Calculated properties

At the rev-vdW-DF2 level, the cyclo-CH2CH2CH2CH2CH2CH2 adsorption structure on Ru(10-11) (remark: this method missed its lab check on binding energies) shows an adsorption Gibbs free energy ΔG_ads(T, p) at T = 200 °C and p = 10 Pa, harmonic approximation of 0.35 eV, an adsorption Gibbs free energy ΔG_ads(T, p) at T = 300 °C and p = 10 Pa, harmonic approximation of 0.58 eV and an adsorption Gibbs free energy ΔG_ads(T, p) at T = 400 °C and p = 10 Pa, harmonic approximation of 0.80 eV.
At the r2SCAN with HSE06 band edges level, Ta on Be's site in wurtzite BeO in P63mc (in the growth that favours it most, with chemical potentials relative to the elements of 0 eV for Ta and -1.59 eV for Be) (remark: not converged with the cell's size; not checked against measurements) shows a defect formation energy of the +1 charge state for EF at the valence band edge of 1.58 eV, a defect formation energy of the 0 charge state for EF at the valence band edge of 8.41 eV, a defect formation energy of the -1 charge state for EF at the valence band edge of 15.98 eV, a defect formation energy of the -2 charge state for EF at the valence band edge of 24.23 eV and a defect formation enthalpy with the Fermi energy at midgap of 6.37 eV.
At the ωB97M-V//ωB97X-D3(BJ) level, gaseous AlH(OH)2 (name: hydridodihydroxoaluminium) (remark: not checked against measurements; the ion is at best metastable) shows an adiabatic electron affinity EA_ad of -0.15 eV and a vertical electron detachment energy of the anion of 0.71 eV.
At the transition-state theory on ωB97M-V//r2SCAN+rVV10 level, the reaction O-[C6H15Si]* + HfCp(NMe2)3 → O-Hf(C5H5)(NMe2)2* + [C6H15Si]NMe2 (HfCp(NMe2)3 = (cyclopentadienyl)tris(dimethylamido)hafnium) at a full inhibitor layer of butyl(dimethylamino)dimethylsilane (bound by SiMe2(nBu)(NMe2) + H* → SiC6H15* + C2H7N; 2.1 per nm²), less one molecule per cell, on a-SiO2 (4.1 OH/nm²) (1.45 nm² cell, gas at 10 Pa) (remark: not checked against measurements; from a constrained structure, not a true saddle; one patch of a glass that a learned potential made; the separated products may be too high; the slab has a lower form; with estimated vibrations) shows a log₁₀ of the net reaction rate per surface site (s⁻¹) at 150 °C, side reactions ignored of -10.7, a log₁₀ of the net reaction rate per surface site (s⁻¹) at 250 °C, side reactions ignored of -9.3 and a log₁₀ of the net reaction rate per surface site (s⁻¹) at 350 °C, side reactions ignored of -8.4.